DFT results

ordered Ga₀.₇₅Al₀.₂₅As [P1], Cm order with 42% unlike pairs
functional: AM05
remark: doubtful: it includes the strain energy of another functional's geometry
energy relative to the Pm order: -0.091 meV/atom

PtPdGeSi [Cm]
functional: DFT (PBE)
remark: doubtful: it includes the strain energy of another functional's geometry
energy relative to the Pm order: -6.595 meV/atom

RuRhAl₂ [P2/m], P4/mmm order
functional: DFT (PBEsol)
remark: doubtful: it includes the strain energy of another functional's geometry
energy relative to the Pm order: 3.279 meV/atom

ordered PbSe₀.₅Te₀.₅ [P2/m], P2/m order
functional: MACE-MPA-0 (machine-learned potential)
energy relative to the Pm order: 0.865 meV/atom

ordered InSe₀.₅S₀.₅ [Amm2]
functional: HSE06 hybrid DFT
remark: doubtful: it includes the strain energy of another functional's geometry
energy relative to the Pm order: 4.067 meV/atom

TaSbO5 [P1], P1 order with 33% unlike pairs
functional: PBE0
remark: doubtful: it includes the strain energy of another functional's geometry
energy relative to the Pm order: -13.50 meV/atom

ordered TaS₀.₅Se₁.₅ [Cm]
functional: PET-OMAD-S (machine-learned potential)
remark: doubtful: it includes the strain energy of another functional's geometry
energy relative to the Pm order: -0.380 meV/atom

ordered PtS₀.₅Se₁.₅ [P-1]
functional: r2SCAN+rVV10
remark: doubtful: it includes the strain energy of another functional's geometry
energy relative to the Pm order: -1.037 meV/atom